First-principles data

cadmium indium oxide (CdIn2O4) in I41/amd, Nb dopant on a Cd site (Nb_Cd), 1 out of 4 by PET-OMAD-S (machine-learned potential) -> substitution energy -0.4 eV
(100)-oriented SnNi5 surface in Cmmm, t_film = 5.5 Å by BEEF-vdW -> work function 4.9 eV